| Formula | Symmetry | Theory | K0 [GPa] |
|---|---|---|---|
| Mg2La4TlGaN2 | I4/mmm, #139 | hybrid DFT (HSE06) | 74 |
| Zr2Ti2Pd3PtSi4 | Fmm2 | PET-OMat-S (machine-learned potential) | 139 |